GGA-PBEsol gives Co2 Cu3 Ni1(11-20) [P3m1] (6.2 Å thick layer) a surface energy of 2.34 J/m2.

r2SCAN meta-GGA gives a neutral N vacancy (site 2 of 6) in Cr3HfTi2N6 [P3m1] (48-atom cell) a density of states within about 0.4 eV of the Fermi level of 0.309 states/eV per atom, a spin polarisation near the Fermi level of 1.84 %, a net spin moment of the cell of 31.01 μB and a largest spin moment on one atom of 2.559 μB.

DFT-LDA gives Co substituting for Cu in CaCu2SiS4 [I-42m] (1 in 8) a net spin moment of the cell of 2 μB and a largest spin moment on one atom of 1.627 μB.

PBEsol+DMFT gives the S_Te defect in Pd5 Sc1 Te1 [P4/mmm] (substituted fraction x = 1/4) a largest lasting moment of a d shell in the paramagnet of 0.029 μB and a largest instantaneous moment of a d shell of 0.688 μB.

HSE03 predicts that Al7 Co2 Fe2(010) [C2/m] (3.7 Å thick layer) (remark: doubtful: it includes the strain energy of another functional's geometry) has a surface energy of 1.92 J/m2.

GGA-PBEsol predicts that a (010)-oriented slab of Hf2 In3 Zr1 (~13 Å slab cut parallel to {110} of the tetragonal parent structure, with Cd occupying the outermost In sites) has a density of states within about 0.2 eV of the Fermi level of 0.905 states/eV per atom.

HSE06 hybrid DFT predicts that Fe1 Ni3 Pt4 [I4/mmm] has a density of states within about 0.2 eV of the Fermi level of 0.261 states/eV per atom, a spin polarisation near the Fermi level of -20.86 % and a largest spin moment on one atom of 3.692 μB.

HISS gives ordered Cd0.5Zn0.5S(100) [Pna2_1] (10.2 Å thick layer) an electron affinity of 3.66 eV.

HSE06 hybrid DFT gives the neutral Al_i defect in Al1 Ga1 S3 [R32] (supercell of 70 atoms) a theoretical widest gap near the Fermi level of 1.892 eV and a theoretical gap between filled and empty levels of 0.000 eV.

r2SCAN meta-GGA gives the Pd_Au defect (next to 8 Au and 4 Cu) in Au4 Cu1 [I4/mmm] (substituted fraction x = 1/20) a substitution energy of -0.38 eV.

r2SCAN meta-GGA gives the Te_As defect (site 1 of 4) in Al1 As2 Ga2 Sb1 [P3m1] (substituted fraction x = 1/12) a lattice constant a of 4.159 Å, a lattice constant c of 20.37 Å, a mean distance from the doped site to its 4 nearest neighbours of 2.747 Å and a change in volume per atom of 2.215 %.

r2SCAN+D3(BJ) gives a nanosheet of ordered PtS0.5Se1.5 [Pm] (number of layers: 1) (remark: doubtful) an electron affinity of 4.59 eV.

HSE06 hybrid DFT gives a neutral Ga interstitial in Ga3Al5PAs7 [Pm] (32-atom cell, from the pure elements) (remark: doubtful: it includes the strain energy of another functional's geometry) a defect formation energy of 3.55 eV.

WC gives the (110) surface of PtHg [P4/mmm] (8.4 Å film) (remark: doubtful: it includes the strain energy of another functional's geometry) a surface energy of 1.69 J/m2.

PBEsol+DMFT predicts that Hf2Ir2Co2InGa [P-4m2] has a largest lasting moment of a d shell in the paramagnet of 0.788 μB and a largest instantaneous moment of a d shell of 1.548 μB.

DFT-LDA gives a nanosheet of Hf1 Se1 Te1 [C2/m] (3 monolayers) a density of states within about 0.2 eV of the Fermi level of 0.142 states/eV per atom.

r2SCAN meta-GGA gives the neutral B_i defect in Cu3 Ni3 Ti2 [R32] (supercell of 32 atoms) a largest shift of a host atom of 0.381 Å.

r2SCAN+rVV10 gives a neutral Rb vacancy (7-fold site) in Rb2FeI4 [P21] (28-atom cell, from the pure elements) (remark: doubtful: it includes the strain energy of another functional's geometry) a defect formation energy of 3.23 eV.

r2SCAN+rVV10 predicts that Cu1 Ni2 Te6 [C2/m] has a density of states within about 0.4 eV of the Fermi level of 0.540 states/eV per atom.

r2SCAN meta-GGA gives a neutral Hf-on-Ga antisite in Hf3Co3Ga [Cmcm] (42-atom cell) a mean outward shift of the defect site's first shell of neighbours of 0.027 Å and a largest shift of a host atom of 0.076 Å.

r2SCAN+rVV10 gives the neutral Zn_Ge defect in Ge1 Mn6 N2 Zn1 [P4/mmm] (40 atoms per supercell, pure elements as reference) (remark: doubtful: it includes the strain energy of another functional's geometry) a defect formation energy of -0.45 eV.

HISS gives Au2 In1 Sn3 [P-6m2] a density of states within about 0.4 eV of the Fermi level of 0.394 states/eV per atom.

HSE06 hybrid DFT predicts that the W_Zr defect in Pt6 Sn1 Zr1 [P4/mmm] (substituted fraction x = 1/4) has a density of states within about 0.4 eV of the Fermi level of 0.292 states/eV per atom.

r2SCAN meta-GGA gives Sr substituting for Mg in MgAl2O4 spinel [Fd-3m] (1 in 8) (remark: doubtful) a substitution energy of 2.13 eV.

N12 predicts that the Ge_Sb defect (site 4 of 4) in Al2 Ga5 Sb7 [I-4m2] (substituted fraction x = 1/14) (remark: doubtful: it includes the strain energy of another functional's geometry) has a substitution energy of 0.72 eV.

GGA-PBEsol predicts that Ca1 Ir1 Ru1 Si2 [I-4m2] has an elastic constant C33 of 198.7 GPa, an elastic constant C44 of 72.18 GPa, a Poisson's ratio (Hill average) of 0.259, a longitudinal speed of sound in a polycrystal of 5.659 km/s, a transverse speed of sound in a polycrystal of 3.226 km/s and an elastic Debye temperature of 419.1 K.

r2SCAN meta-GGA predicts that a neutral Sn-on-Bi antisite in Ba2SnBiO6 [Fm-3m] (40-atom cell, from the pure elements) has a defect formation energy of -2.33 eV.

r2SCAN+D3(BJ)-ATM predicts that the S_N defect (site 6 of 7) in Ga3 In4 N7 [Cm] (substituted fraction x = 1/21) has a theoretical widest gap near the Fermi level of 0.246 eV and a theoretical gap between filled and empty levels of 0.000 eV.

WC predicts that Mn2Sn3O8 [C2/m] has a net moment of 0.77 μB/atom.

SevenNet-l3i5+D3(BJ) (machine-learned potential) predicts that a neutral S vacancy (site 8 of 8) in Hf2ZrTiS8 [P3m1] (36-atom cell, from the pure elements) has a defect formation energy of 3.49 eV.

HISS+SOC predicts that Al1 N2 Y1(010) [Pna2_1] (10.5 Å thick layer) has a theoretical smallest direct gap of 3.491 eV.

optB88-vdW predicts that Sr2Ca2La4In7Sn [Cm] (middle pair) (remark: doubtful: it includes the strain energy of another functional's geometry) has an interaction energy of the pair (negative for attraction) of 0.080 eV.